First-principles data

crystal & symmetry & method & result \\
\hline
AlPtSr$_{2}$ & No. 160 & MACE-MPA-0 (machine-learned potential) & elastic tensor component C$_{44}$ 7.23 GPa; Hill-averaged Poisson ratio 0.327; polycrystalline P-wave velocity 2.723 km s⁻¹; shear sound speed (polycrystalline) 1.381 km s⁻¹; elastic Debye temperature θ$_{D}$ 142.2 K \\
Pd$_{2}$PtSc & No. 123 & PET-OMat-S (machine-learned potential) & elastic tensor component C$_{44}$ 88.62 GPa; Hill-averaged Poisson ratio 0.327; polycrystalline P-wave velocity 4.528 km s⁻¹; shear sound speed (polycrystalline) 2.295 km s⁻¹; elastic Debye temperature θ$_{D}$ 303.5 K \\
In4P2AsSb & P-4m2 & PBEsol & elastic tensor component C$_{44}$ 33.88 GPa; Hill-averaged Poisson ratio 0.301; empirical Vickers hardness estimate 3.916 GPa; polycrystalline P-wave velocity 4.155 km s⁻¹; shear sound speed (polycrystalline) 2.217 km s⁻¹; elastic Debye temperature θ$_{D}$ 242.1 K \\
Nb$_{2}$SrKO$_{6}$ & No. 123 & SevenNet-0 (machine-learned potential) & elastic tensor component C$_{44}$ 65.91 GPa; Hill-averaged Poisson ratio 0.288; polycrystalline P-wave velocity 7.470 km s⁻¹; shear sound speed (polycrystalline) 4.074 km s⁻¹; elastic Debye temperature θ$_{D}$ 568.4 K \\
NiRbSbF$_{6}$ & No. 143 & CHGNet 0.3.0 (machine-learned potential) & elastic tensor component C$_{44}$ 5.92 GPa; Hill-averaged Poisson ratio 0.314; polycrystalline P-wave velocity 2.674 km s⁻¹; shear sound speed (polycrystalline) 1.394 km s⁻¹; elastic Debye temperature θ$_{D}$ 174.4 K \\
Cd2Hg2ZnS5 & R3m & PET-OMat-S (machine-learned potential) & elastic tensor component C$_{44}$ 16.35 GPa; Hill-averaged Poisson ratio 0.346; polycrystalline P-wave velocity 3.729 km s⁻¹; shear sound speed (polycrystalline) 1.809 km s⁻¹; elastic Debye temperature θ$_{D}$ 206.3 K \\
MgAuPtAl & F-43m & PBEsol & elastic tensor component C$_{44}$ 66.94 GPa; direction-averaged Drude plasma frequency 8.066 eV; ⟨ρλ⟩ (orientational average) 8.854 10⁻¹⁶ Ω m²; Hill-averaged Poisson ratio 0.385 \\
Sr$_{2}$KO$_{6}$I & No. 148 & LDA & elastic tensor component C$_{44}$ 11.74 GPa \\
AlGa$_{5}$P$_{2}$As$_{4}$ & No. 146 & SevenNet-0 (machine-learned potential) & elastic tensor component C$_{44}$ 27.42 GPa; Hill-averaged Poisson ratio 0.303; empirical Vickers hardness estimate 4.575 GPa; polycrystalline P-wave velocity 4.885 km s⁻¹; shear sound speed (polycrystalline) 2.597 km s⁻¹; elastic Debye temperature θ$_{D}$ 305.1 K \\
Mo$_{2}$V & No. 164 & PET-OMat-S (machine-learned potential) & elastic tensor component C$_{44}$ 101.4 GPa; Hill-averaged Poisson ratio 0.339; polycrystalline P-wave velocity 6.177 km s⁻¹; shear sound speed (polycrystalline) 3.047 km s⁻¹; elastic Debye temperature θ$_{D}$ 413.2 K \\
WMo2Mn & F-43m & HSE06 & elastic tensor component C$_{44}$ 127.7 GPa; Hill-averaged Poisson ratio 0.289; polycrystalline P-wave velocity 6.182 km s⁻¹; shear sound speed (polycrystalline) 3.368 km s⁻¹; elastic Debye temperature θ$_{D}$ 460.5 K \\
AlGa$_{2}$InSb$_{4}$ & No. 160 & PBEsol & elastic tensor component C$_{44}$ 23.82 GPa; Hill-averaged Poisson ratio 0.275; empirical Vickers hardness estimate 3.933 GPa; polycrystalline P-wave velocity 3.985 km s⁻¹; shear sound speed (polycrystalline) 2.221 km s⁻¹; elastic Debye temperature θ$_{D}$ 236.4 K \\
PbRuTaLi & No. 216 & PBEsol & elastic tensor component C$_{44}$ 77.86 GPa; Hill-averaged Poisson ratio 0.330; polycrystalline P-wave velocity 4.355 km s⁻¹; shear sound speed (polycrystalline) 2.192 km s⁻¹; elastic Debye temperature θ$_{D}$ 290.6 K \\
TlCdInCl6 & P312 & PET-MAD-S 1.6 (machine-learned potential) & elastic tensor component C$_{44}$ 6.85 GPa; Hill-averaged Poisson ratio 0.344; polycrystalline P-wave velocity 2.659 km s⁻¹; shear sound speed (polycrystalline) 1.298 km s⁻¹; elastic Debye temperature θ$_{D}$ 138.4 K \\
Rh2Co4AlGa5 & I4/mmm & SevenNet-l3i5 (machine-learned potential) & elastic tensor component C$_{44}$ 67.31 GPa; Hill-averaged Poisson ratio 0.392; polycrystalline P-wave velocity 5.288 km s⁻¹; shear sound speed (polycrystalline) 2.229 km s⁻¹; elastic Debye temperature θ$_{D}$ 322.0 K \\
RbK2LuBr6 & R3 & PBEsol & elastic tensor component C$_{44}$ 6.05 GPa; Hill-averaged Poisson ratio 0.351; polycrystalline P-wave velocity 2.342 km s⁻¹; shear sound speed (polycrystalline) 1.123 km s⁻¹; elastic Debye temperature θ$_{D}$ 111.8 K \\
RhPtLa$_{2}$P$_{2}$ & No. 187 & SevenNet-l3i5 (machine-learned potential) & elastic tensor component C$_{44}$ 31.51 GPa; Hill-averaged Poisson ratio 0.379; polycrystalline P-wave velocity 4.276 km s⁻¹; shear sound speed (polycrystalline) 1.891 km s⁻¹; elastic Debye temperature θ$_{D}$ 229.9 K \\
ScPdAgZn & F-43m & PBEsol & elastic tensor component C$_{44}$ 50.93 GPa; direction-averaged Drude plasma frequency 5.906 eV; ⟨ρλ⟩ (orientational average) 9.335 10⁻¹⁶ Ω m²; Hill-averaged Poisson ratio 0.391; polycrystalline P-wave velocity 4.360 km s⁻¹; shear sound speed (polycrystalline) 1.848 km s⁻¹ \\
ordered InAs$_{0.8}$Sb$_{0.2}$ & No. 119 & PET-OMAD-S+D3(BJ) (machine-learned potential) & elastic tensor component C$_{44}$ 32.58 GPa; Hill-averaged Poisson ratio 0.315; empirical Vickers hardness estimate 3.621 GPa; polycrystalline P-wave velocity 3.913 km s⁻¹; shear sound speed (polycrystalline) 2.034 km s⁻¹; elastic Debye temperature θ$_{D}$ 221.8 K \\
VHf$_{4}$TaC$_{3}$ & No. 156 & PET-OMat-S (machine-learned potential) & elastic tensor component C$_{44}$ 40.18 GPa; Hill-averaged Poisson ratio 0.307; polycrystalline P-wave velocity 4.561 km s⁻¹; shear sound speed (polycrystalline) 2.407 km s⁻¹; elastic Debye temperature θ$_{D}$ 324.5 K \\
Hf$_{2}$YN$_{3}$ & No. 139 & PET-MAD-S 1.6 (machine-learned potential) & elastic tensor component C$_{44}$ 127.3 GPa; Hill-averaged Poisson ratio 0.205; polycrystalline P-wave velocity 6.069 km s⁻¹; shear sound speed (polycrystalline) 3.698 km s⁻¹; elastic Debye temperature θ$_{D}$ 523.2 K \\
Ru$_{2}$MoHf$_{3}$ & No. 123 & HSE12s & elastic tensor component C$_{44}$ 72.64 GPa; Hill-averaged Poisson ratio 0.320; polycrystalline P-wave velocity 4.785 km s⁻¹; shear sound speed (polycrystalline) 2.463 km s⁻¹; elastic Debye temperature θ$_{D}$ 318.0 K \\
Zn$_{3}$HgCd$_{3}$Te$_{7}$ & No. 160 & PET-MAD-S 1.6 (machine-learned potential) & elastic tensor component C$_{44}$ 14.36 GPa; Hill-averaged Poisson ratio 0.321; polycrystalline P-wave velocity 3.268 km s⁻¹; shear sound speed (polycrystalline) 1.677 km s⁻¹; elastic Debye temperature θ$_{D}$ 175.6 K \\
Pd$_{3}$Hf$_{5}$ & No. 123 & SevenNet-0 (machine-learned potential) & elastic tensor component C$_{44}$ 27.82 GPa; Hill-averaged Poisson ratio 0.420; polycrystalline P-wave velocity 3.772 km s⁻¹; shear sound speed (polycrystalline) 1.397 km s⁻¹; elastic Debye temperature θ$_{D}$ 176.0 K \\
Cu$_{2}$Sr$_{2}$GeSi & No. 99 & PET-OMat-S (machine-learned potential) & elastic tensor component C$_{44}$ 30.09 GPa; Hill-averaged Poisson ratio 0.234; polycrystalline P-wave velocity 4.096 km s⁻¹; shear sound speed (polycrystalline) 2.413 km s⁻¹; elastic Debye temperature θ$_{D}$ 282.4 K \\
Ca$_{4}$SbTe$_{2}$Cl & No. 139 & PET-MAD-S 1.6 (machine-learned potential) & elastic tensor component C$_{44}$ 20.20 GPa; Hill-averaged Poisson ratio 0.211; polycrystalline P-wave velocity 4.226 km s⁻¹; shear sound speed (polycrystalline) 2.558 km s⁻¹; elastic Debye temperature θ$_{D}$ 266.9 K \\
Ga$_{7}$P$_{4}$As$_{2}$Sb & No. 160 & PBEsol & elastic tensor component C$_{44}$ 39.10 GPa; Hill-averaged Poisson ratio 0.251; empirical Vickers hardness estimate 6.545 GPa; polycrystalline P-wave velocity 5.225 km s⁻¹; shear sound speed (polycrystalline) 3.013 km s⁻¹; elastic Debye temperature θ$_{D}$ 355.7 K \\
ordered Sn$_{0.2}$Si$_{0.8}$C & No. 156 & PET-MAD-S 1.6 (machine-learned potential) & elastic tensor component C$_{44}$ 122.5 GPa; Hill-averaged Poisson ratio 0.196; empirical Vickers hardness estimate 22.46 GPa; polycrystalline P-wave velocity 9.669 km s⁻¹; shear sound speed (polycrystalline) 5.943 km s⁻¹; elastic Debye temperature θ$_{D}$ 865.7 K \\
HfYSb & No. 129 & PET-MAD-S 1.6 (machine-learned potential) & elastic tensor component C$_{44}$ 37.89 GPa; Hill-averaged Poisson ratio 0.293; polycrystalline P-wave velocity 3.839 km s⁻¹; shear sound speed (polycrystalline) 2.077 km s⁻¹; elastic Debye temperature θ$_{D}$ 235.6 K \\
YMg$_{2}$SbO$_{6}$ & No. 148 & SevenNet-l3i5 (machine-learned potential) & elastic tensor component C$_{44}$ 64.62 GPa; Hill-averaged Poisson ratio 0.269; polycrystalline P-wave velocity 7.126 km s⁻¹; shear sound speed (polycrystalline) 4.005 km s⁻¹; elastic Debye temperature θ$_{D}$ 565.9 K \\
CdAu$_{2}$SiTe$_{4}$ & No. 121 & N12 & elastic tensor component C$_{44}$ 25.20 GPa; frequency of the highest optical mode at Γ in the computed cell 336.2 cm-1; Hill-averaged Poisson ratio 0.346; polycrystalline P-wave velocity 3.218 km s⁻¹; shear sound speed (polycrystalline) 1.561 km s⁻¹; elastic Debye temperature θ$_{D}$ 167.3 K \\
Zn$_{2}$NaKAs$_{2}$ & No. 164 & PET-OMAD-S+D3(BJ) (machine-learned potential) & elastic tensor component C$_{44}$ 21.09 GPa; Hill-averaged Poisson ratio 0.205; polycrystalline P-wave velocity 4.308 km s⁻¹; shear sound speed (polycrystalline) 2.623 km s⁻¹; elastic Debye temperature θ$_{D}$ 308.1 K \\